Calculated properties

We ran DFT (r2SCAN) on an O atom (bonded to 1 In, 1 Ga and 1 Zn; 3.42 Å from the defect) at interstitial H (charge -1; as a hydroxyl; nearest metals Zn at 2.4 Å, Ga at 2.5 Å, In at 2.5 Å, In at 2.8 Å and Ga at 3.2 Å) in InGaZnO$_4$ in a low-density amorphous state at 5.53 g/cm³ (remark: such values missed their lab check; a learned potential made the glass; metals trap two of the electrons, and in HSE06 such forms are almost never as stable as charge +1; includes a lasting rearrangement of the glass) and found that its NQCC C_Q for ¹⁷O is -4.90 MHz and its EFG asymmetry parameter η is 0.87.